Calculated properties

Si2H6 on PtSi(011) (axes b < a < c), Si termination, precovered with 15.8 Si per nm², slab cell with a surface area of 1.58 nm²
functional: rev-vdW-DF2
remark: the search may have missed a lower arrangement of the layer
longest Si-H bond length in the adsorbate: 1.50 Å
length of the Si–Si bond in the adsorbed state: 2.35 Å

SiH4 adsorbed on Si-terminated NbSi2(10-12) precovered with 13.7 Si per nm², 1.53 nm² cell
functional: rev-vdW-DF2
remark: the layer has a lower arrangement that the search missed
longest Si-H bond length in the adsorbate: 1.50 Å

SiH3Cl on Si-terminated tetragonal WSi2(112) with 12.1 preadsorbed F atoms per nm², slab cell with a surface area of 1.24 nm²
functional: rev-vdW-DF2
remark: the surface itself rearranges; an adsorbed state may be short-lived; the layer has a lower arrangement that the search missed; the search may have missed a lower arrangement of the layer; may include a further rebuilding of the surface
longest Si-H bond length in the adsorbate: 1.49 Å
intra-adsorbate Si–Cl bond length: 2.08 Å

Si2H6 adsorbed on Si-terminated tetragonal MoSi2(112) precovered with 14.5 F per nm², 1.24 nm² cell
functional: rev-vdW-DF2
remark: the surface itself rearranges; the layer rearranges into a lower form than its reference; may include a further rebuilding of the surface
longest Si-H bond length in the adsorbate: 1.53 Å
length of the Si–Si bond in the adsorbed state: 2.35 Å

Si2H6 on acac-precovered Mo(321) (1.8 acac/nm²), 1.67 nm² cell, acac: acetylacetonate
functional: rev-vdW-DF2
remark: an adsorbed state may be short-lived; only a state on top of the layer, and a chemisorbed one may have been missed; it may split as it lands; the layer has a lower arrangement that the search missed
longest Si-H bond length in the adsorbate: 1.50 Å
length of the Si–Si bond in the adsorbed state: 2.34 Å